DFT results

Calculations on Ta5W4Co in P4/mmm with PBEsol yield a bulk modulus B0 of 258 GPa.
With PET-OMAD-S (machine-learned potential), we obtain for TaVSe5 in P-1 a bulk modulus B0 of 58 GPa.